Simulation summary

[hybrid DFT (HSE06)] 4H-silicon carbide, P_{Si}-Sc_{Si} pair, 4H polytype, charge +1, spin 1/2, on the quasi-cubic site of Si and the quasi-cubic site of Si, about C1 symmetry, nucleus: Sc with 5 C at 2.09 to 2.93 Å, part of the defect, 2.15 Å from the atom with the most spin (remark: transition-metal guests' couplings missed their lab check; rough, as it's sensitive to the k-mesh): isotropic ⁴⁵Sc hyperfine coupling a = 28.5 MHz, axial ⁴⁵Sc hyperfine coupling b (A∥ = a + 2b) = 32.0 MHz